GaN (gallium(III) nitride), boron-for-gallium substitution next to a vacancy on the gallium sublattice, net magnetization 1 μB (q = +2), 0 μB (q = +1), metastable geometry for q = +1 by HISS (remark: the same atoms are lower as another defect; the spin is unsure; may be a broken-symmetry spin state; such values missed their lab check) => emission width at 0 K (electron capture at charge +2) 0.43 eV
amorphous TiO2 with 4.1 OH per nm², reaction Ru(dmbd)(CO)3 → Ru(dmbd)(CO)2* + CO (Ru(dmbd)(CO)3 = tricarbonyl(2,3-dimethylbutadiene)ruthenium), 1.46 nm² cell by optB88-vdW//r²SCAN+rVV10 (remark: not checked against measurements; one patch of a glass that a learned potential made) => reaction energy (from the separated reactants to the adsorbed products) 0.15 eV, reaction energy (from the separated reactants to the separated products) 0.47 eV, desorption energy of the gaseous product 0.32 eV
InGaZnO4 quenched into the amorphous state at 270 K ps⁻¹, O atom (bonded to 2 In and 1 Ga at 1.90 to 2.42 Å), no defects, quench #3 by HSE06 on r²SCAN geometries (remark: such values missed their lab check; a learned potential made the glass; the sign means little, as η is near 1) => quadrupole coupling C_Q of ¹⁷O -4.07 MHz
amorphous SiO2 with 4.1 OH per nm², C atom (in CH2O; bonded to 2 H and O, and to O of the surface) of reacted HCHO (inserted into a surface Si-O bond), coverage 0.69 per nm² by HSE06 ΔSCF on r²SCAN+rVV10 geometries (remark: its lab check passed, but had no case like this; one small patch, and a learned potential made the glass; the surface is metastable, as it has a lower form; other products may be lower) => core-level C 1s binding energy (from the vacuum level of the adsorbate-free surface, calibrated to one measured line) 294.47 eV
HfO2 (Pca21), Cu migration by the interstitial mechanism, path: the lowest for long-range travel along one line, charge +1 by r2SCAN (remark: not checked against measurements) => lowest principal value of the saddle's elastic dipole less the ground state's orientation average (positive if it expands the crystal) -3.9 eV, middle principal value of the saddle's elastic dipole less the ground state's orientation average (positive if it expands the crystal) 1.6 eV, highest principal value of the saddle's elastic dipole less the ground state's orientation average (positive if it expands the crystal) 15.2 eV
diamond cubic Si (Fd-3m), interstitial N, charge 0, spin 1/2, about Cs symmetry, nucleus: Si with 1 N at 1.77 Å and 3 Si at 2.33 to 2.46 Å, 3.01 Å from the atom with the most spin by DD-PBE0 on HSE06 geometries => net spin on the atom (in its Voronoi cell) 0.016 electrons
thermal ALD of Ru on Ru(0001) from Ru(chd)(CO)3, then H2, doses: 10 Pa for 2 s then 100 Pa for 10 s, with 5 s purges, chd: 1,3-cyclohexadiene by a mean-field microkinetic model on rev-vdW-DF2 (worse than guessing on published processes) (remark: this model missed its lab check; the model has no sink for the precursor's carbon, so any that stays limits growth; by-products leave only because the model's crowding weakens their binding; unlimited, CVD-like growth from an endless supply of gas, with solid C favoured) => net Ru growth per cycle (100 °C) 0.80 atoms/nm², net Ru growth per cycle (200 °C) 960 atoms/nm², net Ru growth per cycle (300 °C) 36000 atoms/nm², net Ru growth per cycle (400 °C) 120000 atoms/nm²
P21/c monoclinic phase of Hf0.5Zr0.5O2 with Lu dopants at 6.25% of cation sites and charge-neutralizing O vacancies at 1.56% of sites, epitaxially strained to the (001) plane of the polar phase at +2% biaxial strain, in its own lowest-energy orientation, single Hf15Zr15Lu2O63 SQS by r²SCAN+rVV10 (remark: not checked against measurements) => mean static permittivity (at fixed strain) 18.1, static permittivity normal to the film (at fixed strain, with its long axis in the film's plane and its twofold axis in the film's plane) 20.3, mean optical permittivity 4.65, lowest principal static permittivity (at fixed strain) 15.5, middle principal static permittivity (at fixed strain) 18.6, highest principal static permittivity (at fixed strain) 20.3
gas-phase dissociative electron attachment e⁻ + MoCp(CO) → Mo(CO)⁻ + Cp by ωB97M-V//ωB97X-D3(BJ) (remark: not checked against measurements; a ground state's spin is unsure; spin-contaminated) => thermochemical threshold energy at 0 K 3.26 eV
C15 Al2Ca (Fd-3m) by r²SCAN with spin–orbit coupling (remark: not checked against measurements) => Fermi surface area summed over both spins 26.1 Å⁻², mean Fermi velocity 8.65 ×10⁵ m/s, density of states at the Fermi level 0.408 states/(eV atom)
formation of Mo(NH)Cl2* and HCl* from Mo(NH)Cl3* and H* on the (001) facet of β-Mo2N terminated by both molybdenum and nitrogen by r²SCAN+rVV10//rev-vdW-DF2 (remark: this method puts whole depositions too far uphill; the program warned about an electronic state) => reaction energy (each species adsorbed separately) 2.24 eV
substitutional Ti at a site 1.4 Å below the Mo(100) surface by r²SCAN+rVV10 on rescaled rev-vdW-DF2 geometries (remark: the same calculation in rev-vdW-DF2 missed its lab check on pure metals) => substitution energy (Ti taken from solid Ti, Mo returned to solid Mo) -0.55 eV, segregation energy (from the like site 4.6 Å deep, negative if this site is favored) 0.00 eV
sublimation 1/2 Ga2(C7H10NO)2(Me)4(s) → GaC9H16NO(g) (C7H10NO has SMILES [O-]N=C1CC2CCC1C2), crystal of discrete molecules packed in C2/c, 2 f.u. in the primitive cell by PBE0-D4//rev-vdW-DF2 (remark: the same calculation in rev-vdW-DF2 missed its lab check on differences between like compounds) => static sublimation energy (no vibrations) 173.2 kJ/mol, sublimation enthalpy at 298 K (estimated as the static energy minus 2RT) 168.2 kJ/mol
alpha-aluminium oxide (R-3c), nitrogen-for-oxygen substitution next to a vacancy on the oxygen sublattice, charge 0, spin 1/2, about C1 symmetry, nucleus: O with 4 Al at 1.85 to 1.98 Å, 1.85 Å from the atom with the most spin by HSE06 => net p spin on the atom (in its PAW sphere) 0.013 electrons
Ir (Fm-3m), free-standing 0.89 nm thick (111) film, 4 atomic layers, 300 K, current along [1-21] by PBEsol on rescaled r²SCAN geometries (remark: not checked against measurements) => ballistic conductance per width (Fermi level shifted by -0.2 eV) 20.0 G₀/nm, ballistic conductance per width (Fermi level shifted by -0.1 eV) 19.3 G₀/nm, ballistic conductance per width (Fermi level shifted by +0.1 eV) 18.0 G₀/nm, ballistic conductance per width (Fermi level shifted by +0.2 eV) 18.6 G₀/nm
fourth intermediate in the aqueous cleavage of the Si-N bond of Si(NH2)2F-NHSiH3 (a cluster model of silicon nitride) by acid hydrolysis with H3O⁺, 2 further explicit waters, etchant at 1 mol/L, associative path; at this point: adduct by ωB97M-V/SMD//B3LYP-D4 => Si-N Wiberg bond order (bond to the leaving group) 0.44, intrinsic atomic orbital charge on the central Si 1.82 e, intrinsic atomic orbital charge on the leaving N -0.93 e